Q: What does r2SCAN+U give for CuCdPu$_2$O$_8$ in Cmmm?
A: The mean net atomic charge of Cu from Bader analysis is 1.30 e, the mean net atomic charge of Cd from Bader analysis is 1.41 e, the mean net atomic charge of Pu from Bader analysis is 2.71 e and the mean net atomic charge of O from Bader analysis is -1.02 e.

Q: What does r²SCAN give for δ-Eu$_2$Si$_2$O$_7$ in Pnma?
A: The mean net atomic charge of Eu from Bader analysis is 2.20 e, the mean net atomic charge of Si from Bader analysis is 3.31 e and the mean net atomic charge of O from Bader analysis is -1.57 e.

Task: estimate the r²SCAN result for SrCu$_2$Ge in P6$_3$/mmc.
Answer: mean net atomic charge of Sr from Bader analysis 1.36 e, mean net atomic charge of Cu from Bader analysis -0.34 e and mean net atomic charge of Ge from Bader analysis -0.67 e

Task: estimate the r²SCAN result for MgPt2Ga in I4/mmm.
Answer: mean net atomic charge of Mg from Bader analysis 1.64 e, mean net atomic charge of Pt from Bader analysis -1.13 e and mean net atomic charge of Ga from Bader analysis 0.62 e

Task: estimate the r²SCAN result for La$_2$IrCu$_3$Sn$_4$ in P$\bar{4}$m2.
Answer: mean net atomic charge of La from Bader analysis 1.55 e, mean net atomic charge of Ir from Bader analysis -1.35 e, mean net atomic charge of Cu from Bader analysis -0.40 e and mean net atomic charge of Sn from Bader analysis -0.13 e

Q: What does r²SCAN give for Hf$_2$NiAs$_2$ in P6$_3$/mmc?
A: The mean net atomic charge of Hf from Bader analysis is 1.69 e, the mean net atomic charge of Ni from Bader analysis is -0.54 e and the mean net atomic charge of As from Bader analysis is -1.43 e.

Q: What does r2SCAN+U give for MnTi$_2$NbO$_8$ in Cmmm?
A: The mean net atomic charge of Mn from Bader analysis is 1.90 e, the mean net atomic charge of Ti from Bader analysis is 2.40 e, the mean net atomic charge of Nb from Bader analysis is 2.91 e and the mean net atomic charge of O from Bader analysis is -1.20 e.

Task: estimate the r2SCAN+rVV10 result for Fr$_2$Rh$_3$S$_4$ in Fmmm.
Answer: mean net atomic charge of Fr from Bader analysis 0.81 e, mean net atomic charge of Rh from Bader analysis 0.33 e and mean net atomic charge of S from Bader analysis -0.65 e

Task: estimate the r2SCAN+rVV10 result for Ca$_4$TeSe$_3$ in P2/c.
Answer: mean net atomic charge of Ca from Bader analysis 1.49 e, mean net atomic charge of Te from Bader analysis -1.45 e and mean net atomic charge of Se from Bader analysis -1.51 e

Q: What does r2SCAN+rVV10 give for NH$_4$PO$_2$F$_2$ in Pnma?
A: The mean net atomic charge of N from Bader analysis is -1.17 e, the mean net atomic charge of H from Bader analysis is 0.51 e, the mean net atomic charge of P from Bader analysis is 3.89 e, the mean net atomic charge of O from Bader analysis is -1.54 e and the mean net atomic charge of F from Bader analysis is -0.84 e.

Task: estimate the r2SCAN+rVV10 result for TlLuMnSe$_3$ in Cmcm.
Answer: mean net atomic charge of Tl from Bader analysis 0.62 e, mean net atomic charge of Lu from Bader analysis 1.89 e, mean net atomic charge of Mn from Bader analysis 1.01 e and mean net atomic charge of Se from Bader analysis -1.17 e

Task: estimate the r²SCAN result for KGdBeF$_6$ in P2$_1$/m.
Answer: mean net atomic charge of K from Bader analysis 0.91 e, mean net atomic charge of Gd from Bader analysis 2.37 e, mean net atomic charge of Be from Bader analysis 1.78 e and mean net atomic charge of F from Bader analysis -0.84 e

Task: estimate the r2SCAN+rVV10 result for HgPuBr$_6$ in C2/m.
Answer: mean net atomic charge of Hg from Bader analysis 0.78 e, mean net atomic charge of Pu from Bader analysis 2.06 e and mean net atomic charge of Br from Bader analysis -0.47 e

Q: What does r²SCAN give for ZrNi$_{15}$Zn$_4$ in P4/mmm?
A: The mean net atomic charge of Zr from Bader analysis is 1.56 e, the mean net atomic charge of Ni from Bader analysis is -0.19 e and the mean net atomic charge of Zn from Bader analysis is 0.31 e.

Task: estimate the r²SCAN result for HfNb$_3$C$_2$As$_2$ in P3m1.
Answer: mean net atomic charge of Hf from Bader analysis 1.80 e, mean net atomic charge of Nb from Bader analysis 1.50 e, mean net atomic charge of C from Bader analysis -1.95 e and mean net atomic charge of As from Bader analysis -1.19 e

Q: What does r2SCAN+rVV10 give for C$_7$H$_4$ClFO in P2$_1$/c?
A: The mean net atomic charge of C from Bader analysis is 0.24 e, the mean net atomic charge of H from Bader analysis is 0.11 e, the mean net atomic charge of O from Bader analysis is -1.18 e, the mean net atomic charge of Cl from Bader analysis is -0.27 e and the mean net atomic charge of F from Bader analysis is -0.69 e.

Task: estimate the r2SCAN+rVV10 result for Rb4CeY3Te8 in R-3m.
Answer: mean net atomic charge of Rb from Bader analysis 0.78 e, mean net atomic charge of Ce from Bader analysis 1.71 e, mean net atomic charge of Y from Bader analysis 1.89 e and mean net atomic charge of Te from Bader analysis -1.31 e

Task: estimate the r²SCAN result for Sc$_2$Ni$_3$IrSi$_4$ in P$\bar{4}$m2.
Answer: mean net atomic charge of Sc from Bader analysis 1.64 e, mean net atomic charge of Ni from Bader analysis -0.95 e, mean net atomic charge of Ir from Bader analysis -2.09 e and mean net atomic charge of Si from Bader analysis 0.41 e

Q: What does r2SCAN+rVV10 give for K2CrS4 in Pnma?
A: The mean net atomic charge of K from Bader analysis is 0.84 e, the mean net atomic charge of Cr from Bader analysis is 1.35 e and the mean net atomic charge of S from Bader analysis is -0.76 e.

Task: estimate the r²SCAN result for V2Ni5Pt2 in P-1.
Answer: mean net atomic charge of V from Bader analysis 1.19 e, mean net atomic charge of Ni from Bader analysis -0.12 e and mean net atomic charge of Pt from Bader analysis -0.88 e

Task: estimate the r2SCAN+rVV10 result for Na$_2$SrCdAs$_2$ in Pmc2$_1$.
Answer: mean net atomic charge of Na from Bader analysis 0.81 e, mean net atomic charge of Sr from Bader analysis 1.39 e, mean net atomic charge of Cd from Bader analysis 0.23 e and mean net atomic charge of As from Bader analysis -1.62 e

Q: What does r²SCAN give for La$_2$Ni$_3$ZnSn$_4$ in P$\bar{4}$m2?
A: The mean net atomic charge of La from Bader analysis is 1.51 e, the mean net atomic charge of Ni from Bader analysis is -0.62 e, the mean net atomic charge of Zn from Bader analysis is -0.11 e and the mean net atomic charge of Sn from Bader analysis is -0.26 e.

Q: What does r²SCAN give for V$_5$W$_4$Zn in P4/mmm?
A: The mean net atomic charge of V from Bader analysis is 0.75 e, the mean net atomic charge of W from Bader analysis is -0.77 e and the mean net atomic charge of Zn from Bader analysis is -0.69 e.

Task: estimate the r²SCAN result for V$_3$W$_2$Cr$_4$ in P$\bar{3}$m1.
Answer: mean net atomic charge of V from Bader analysis 0.66 e, mean net atomic charge of W from Bader analysis -0.80 e and mean net atomic charge of Cr from Bader analysis -0.09 e

Task: estimate the r2SCAN+U+rVV10 result for Cr3Cl5F in Cmmm.
Answer: mean net atomic charge of Cr from Bader analysis 1.42 e, mean net atomic charge of Cl from Bader analysis -0.69 e and mean net atomic charge of F from Bader analysis -0.81 e

Q: What does r2SCAN+rVV10 give for SrGaBi in Pnma?
A: The mean net atomic charge of Sr from Bader analysis is 1.39 e, the mean net atomic charge of Ga from Bader analysis is -0.08 e and the mean net atomic charge of Bi from Bader analysis is -1.31 e.

Task: estimate the r2SCAN+rVV10 result for K3WOS3Cl in Pca21.
Answer: mean net atomic charge of K from Bader analysis 0.85 e, mean net atomic charge of W from Bader analysis 2.14 e, mean net atomic charge of O from Bader analysis -1.05 e, mean net atomic charge of S from Bader analysis -0.93 e and mean net atomic charge of Cl from Bader analysis -0.84 e

Task: estimate the r²SCAN result for K$_3$ReO$_2$(CN)$_4$ in P$\bar{1}$.
Answer: mean net atomic charge of K from Bader analysis 0.89 e, mean net atomic charge of Re from Bader analysis 2.28 e, mean net atomic charge of C from Bader analysis 0.74 e, mean net atomic charge of O from Bader analysis -1.00 e and mean net atomic charge of N from Bader analysis -1.47 e

Task: estimate the r2SCAN+U result for ZnIn2CrF6 in I4/mmm.
Answer: mean net atomic charge of Zn from Bader analysis 1.52 e, mean net atomic charge of In from Bader analysis 0.94 e, mean net atomic charge of Cr from Bader analysis 1.59 e and mean net atomic charge of F from Bader analysis -0.83 e

Task: estimate the r²SCAN result for Ca$_2$RuGa$_6$ in P$\bar{3}$m1.
Answer: mean net atomic charge of Ca from Bader analysis 1.35 e, mean net atomic charge of Ru from Bader analysis -0.98 e and mean net atomic charge of Ga from Bader analysis -0.29 e

Task: estimate the r2SCAN+rVV10 result for Ag$_2$SnSe$_3$ in Fdd2.
Answer: mean net atomic charge of Ag from Bader analysis 0.31 e, mean net atomic charge of Sn from Bader analysis 1.24 e and mean net atomic charge of Se from Bader analysis -0.62 e

Q: What does r²SCAN give for KCaBO$_3$ in P6$_3$/mmc?
A: The mean net atomic charge of K from Bader analysis is 0.83 e, the mean net atomic charge of Ca from Bader analysis is 1.61 e, the mean net atomic charge of B from Bader analysis is 2.39 e and the mean net atomic charge of O from Bader analysis is -1.61 e.